We ran r2SCAN meta-GGA on a Zn atom (neighbours O at 1.85, 1.92, 2.02 and 2.19 Å; nearest metal Zn at 2.76 Å; 2.3 Å from the defect) at an O vacancy (charge +2; the missing O was bonded to 2 In and 2 Zn; nearest metals In at 2.0 Å, Zn at 2.2 Å, Zn at 2.3 Å, Ga at 3.4 Å and Ga at 3.8 Å) in low-density amorphous InGaZnO₄ (5.24 g/cm³) (remark: such values missed their lab check; a learned potential made the glass; includes a lasting rearrangement of the glass; the sign means little, as η is near 1) and found that its ⁶⁷Zn NMR quadrupolar coupling parameter C_Q is -31.3 MHz and its EFG tensor asymmetry is 0.93.